Cs4 Hg1 P2 [R3̄m, no. 166] by LDA => calculated VBM–CBM gap 0.58 eV
(100)-oriented Au1 Ta2 surface [Fmmm, no. 69], 9.1 Å thin film by r2SCAN => avg. NN distance rNN 2.785 Å, extent of the slab's atomic coordinates along the surface normal 7.467 Å, minimum distance between any two atoms 2.746 Å
HfNbWC3 [P3m1], (11-20) surface, 4.7 Å film by r2SCAN => work function φ 3.96 eV
Al4 Ni3 Rh1 [P4/mmm, no. 123], copper at the nickel position (Cu_{Ni}) (site 1 of 2), substitution level 1/12 by HSE06 => density of states N(E) averaged over approximately EF ± 0.4 eV 0.344 states/eV per atom